DFT results

Mo (Im-3m), ordered alloy with Rh on 1 of 16 Mo sites, neutral Mo15Rh cell of symmetry Pm-3m, in tension along [100], other stresses relaxed by PBEsol -> true stress in tension at 1% strain 3.46 GPa, true stress in tension at 2.5% strain 8.21 GPa, true stress in tension at 5% strain 15.0 GPa, true stress in tension at 7.5% strain 20.0 GPa, true stress in tension at 10% strain 23.0 GPa, true stress in tension at 11.2% strain 23.5 GPa
bare β-Ga<sub>2</sub>O<sub>3</sub>(010), ordered monolayer of the phosphonic acid C4H11O3P (R-PO(OH)2 → RPO3H* + H*, R = butyl, H* on a surface anion), 4.37 molecules per nm², 3 per cell by rev-vdW-DF2 (remark: this kind of calculation missed its lab check; such tilts were far too large; protons moved, so the layer isn't quite the equation's product) -> mean chain tilt from the substrate normal 37.7 degrees
bare WC(0001), ending in W, ordered monolayer of the carboxylic acid C9H18O2 (R-COOH → RCOO* + ½ H2, R = octyl), 4.55 molecules per nm², 1 per cell by rev-vdW-DF2 (remark: a carboxylate has bent over, and binds through its carbon too) -> number of gauche torsions along the tails, N<sub>g</sub> 0 per cell, average number of bonds formed with the substrate 5 per molecule, average O(molecule)–W(surface) bond distance 2.02 angstrom, average C(molecule)–W(surface) bond distance 2.49 angstrom
monoclinic hafnium oxide (P2<sub>1</sub>/c), N on the O site paired with a Cu interstitial (N<sub>O</sub>–Cu<sub>i</sub>), charge -1, spin 1/2, on the O site with 4 Hf at a mean 2.20 Å, about C1 symmetry, nucleus: Cu with 3 O at 1.97 to 2.24 Å, 1 N at 2.11 Å and 6 Hf at 2.63 to 2.82 Å, part of the defect and with the most spin by r2SCAN on HSE06 geometries (remark: this charge is never the stable one) -> N↑ − N↓ in the atom's Voronoi cell 0.266 electrons
the transition state of the gas-phase abstraction Co(tmeda)Cl2 + OH → Co(CH3N(CH3)CH2CHN(CH3)CH3)Cl2 + H2O, triplet path; tmeda: tetramethylethylenediamine by ωB97X-D3(BJ) (remark: spin-contaminated) -> magnitude of the imaginary vibrational frequency 1039 cm⁻¹, Hirshfeld group charge Q of the atoms originating from the first reactant 0.07 e, net unpaired spin population on the atoms from the first reactant 2.61
amorphous oxide of In and Zn in the atomic ratio 2:1, In atom (bonded to 5 O; 3.52 Å from the defect) at an O vacancy (charge 0; the missing O was bonded to 3 In; nearest metals In at 1.3 Å, In at 1.7 Å, In at 3.4 Å, Zn at 3.5 Å and In at 3.5 Å) by HSE06 on r2SCAN geometries (remark: such values missed their lab check, which had only other elements; a learned potential made the glass; the structure isn't a minimum in HSE06; it may ionize in a larger cell; includes a lasting rearrangement of the glass; the sign means little, as η is near 1) -> C_Q(¹¹⁵In) 134 MHz
amorphous In-Zn oxide (In:Zn = 1:2), O atom (bonded to 1 In and 3 Zn; 2.71 Å from the defect) at interstitial H (charge +1; as a hydroxyl; nearest metals Zn at 2.5 Å, In at 2.6 Å, Zn at 2.6 Å, Zn at 2.6 Å and In at 3.0 Å) by r2SCAN (remark: not checked against measurements; a learned potential made the glass; includes a lasting rearrangement of the glass; without the cell's charged background, about 0.2 eV higher per unit of positive charge; with the core hole its sign may differ) -> O 1s binding energy shift without final-state effects, relative to the O average in the defect-free film 0.07 eV, O 1s BE shift (initial state only, same atom, defective minus pristine) -0.20 eV
Al(N(CH<sub>3</sub>)<sub>2</sub>)3Cl* → Al(N(CH<sub>3</sub>)<sub>2</sub>)3* + Cl* on the Al/Ru-terminated RuAl(110) surface by harmonic transition-state theory on rev-vdW-DF2 (remark: this method missed its lab check on barriers) -> 200 °C forward rate constant, log10(k/s⁻¹) 8.3, 300 °C forward rate constant, log10(k/s⁻¹) 9.2, 400 °C forward rate constant, log10(k/s⁻¹) 9.9, log10 of the reverse reaction rate per site in s⁻¹ at unit coverages and 300 °C 5.6
clean Ru(0001), C atom (in C14H17Ru; bonded to 2 H and C, and to 2 Ru of the surface) of the adsorbed product of the step Ru(EtCp)2 → C14H17Ru* + H* (Ru(EtCp)2 dissociates at a C-H bond of an ethyl's CH3), coverage 0.99 per nm² by r2SCAN ΔSCF on r2SCAN+rVV10 geometries (remark: not checked against measurements; the product may have lower forms) -> core-level C 1s binding-energy shift (relative to C bonded to H, 2 C and Ru in gaseous Ru(EtCp)2, the lower in binding energy of 2 such, after adding the adsorbate-free surface's work function) -0.47 eV, initial-state part of the C 1s shift (relative to C bonded to H, 2 C and Ru in gaseous Ru(EtCp)2, the lower in binding energy of 2 such, after adding the adsorbate-free surface's work function) 2.04 eV, final-state (screening) part of the C 1s shift (relative to C bonded to H, 2 C and Ru in gaseous Ru(EtCp)2, the lower in binding energy of 2 such, after adding the adsorbate-free surface's work function) -2.51 eV
BN in the cubic F-43m structure with 3.12% of the N atoms replaced by Se (2.7×10²¹ cm⁻³), periodic array of neutral dopants, at the undoped r2SCAN lattice, no spin-orbit coupling by LAK on r2SCAN geometries (remark: the same calculation in HSE06 missed its lab check) -> computed change in E<sub>g</sub> on adding as many electrons to the undoped host in jellium -0.047 eV, electron optical mass in the jellium-doped pure host at equal carrier density 0.448 m0, unscreened plasma frequency of the undoped host with the same number of electrons in a jellium background 2.86 eV
clean Rh(111), Cl atom (bonded to 3 Rh of the surface) of the adsorbed product of the step WCl5 → WCl4* + Cl*, coverage 1.01 per nm² by PBEsol ΔSCF on r2SCAN+rVV10 geometries (remark: its lab check passed, but had no case like this; the product may have lower forms) -> Cl 2p3/2 core-level binding energy relative to E<sub>F</sub> (calibrated against one experimental peak) 198.68 eV
amorphous phase of In-Ga-Zn-O with 3:2:1 cation stoichiometry, O atom (bonded to 2 In and 1 Ga; 2.73 Å from the defect) at interstitial H (charge +1; as a hydroxyl; nearest metals Zn at 2.3 Å, Ga at 2.4 Å, In at 2.6 Å, Ga at 3.0 Å and In at 3.0 Å) by HSE06 on r2SCAN geometries (remark: such values missed their lab check; a learned potential made the glass) -> ¹⁷O NMR quadrupolar coupling parameter C_Q -3.86 MHz
HfO<sub>2</sub>/SiO<sub>2</sub>/Si<sub>0.75</sub>Ge<sub>0.25</sub>(001) (channel strained to Si), O atom (bonded to 2 Si at 1.61 to 1.63 Å with an angle of 159°; 2.3 Å from the defect's centre; 0.1 Å into the Si0.75Ge0.25 from the Si0.75Ge0.25/SiO2 interface at the channel's lower face) at a Si dangling bond (backed by two Ge and one O) with added S (charge 0; spin moment 1 μB; 0.8 Å into the amorphous SiO2 from the Si0.75Ge0.25/SiO2 interface at the channel's lower face) in a stack by PBEsol ΔSCF on HSE06 geometries (remark: atoms' shifts narrowly missed their lab check; one small model of the interface; the alloy is an ordered stand-in; includes this model's interface dipole) -> initial-state (ground-state) contribution to the O 1s CLS vs. the mean line in defect-free amorphous SiO<sub>2</sub> on the upper face of the channel -0.42 eV, final-state contribution to the O 1s core-level shift, referenced to the mean line in the defect-free amorphous SiO<sub>2</sub> on the channel's upper face -1.27 eV
tetragonal ordered Ga<sub>0.5</sub>Al<sub>0.5</sub>Sb (P-4m2), B on the Ga site (B<sub>Ga</sub>), an ordered alloy by r2SCAN+rVV10 -> Bader charge on B for defect charge state q = 0 -0.30 e
the aqueous cleavage of the Al-P bond of AlCl2(H2O)-PH2 (a cluster model of AlP) by OH⁻, 3 further explicit waters, etchant at 1 mol/L, hydrolysis by LC-ωPBE-D3(BJ)/SMD//B3LYP-D4 (remark: this method missed its lab check; a lower path may exist; the metal has fewer neighbors than in many solids, so may react far more easily than its film; the metal may hold too few waters; ωB97M-V's barriers on metals are below measured ones) -> activation free energy at 25 °C (largest rise from the reactants or any earlier minimum) 54.9 kJ/mol, log10 of the Eyring rate constant per bond (s⁻¹) at 25 °C and 1 M etchant 3.2
amorphous In-Ga-Zn oxide (In:Ga:Zn = 2:1:3), O atom (bonded to 1 In and 3 Zn; 3.32 Å from the defect) at interstitial H (charge +1; as a hydroxyl; nearest metals Ga at 2.5 Å, In at 2.5 Å, Ga at 2.8 Å, Zn at 2.9 Å and In at 2.9 Å) by r2SCAN (remark: not checked against measurements; a learned potential made the glass; without the cell's charged background, about 0.2 eV higher per unit of positive charge; with the core hole its sign may differ) -> O 1s binding energy shift without final-state effects, relative to the O average in the defect-free film 0.23 eV, O 1s BE shift (initial state only, same atom, defective minus pristine) 0.15 eV